DFT results

Al5PAs3Sb [C222], C2 order with 40% unlike pairs / DFT-HSE06 (remark: doubtful: a label or description may not fit the structure that was computed) / energy relative to the Imm2 order with 20% unlike pairs 1.832 meV/atom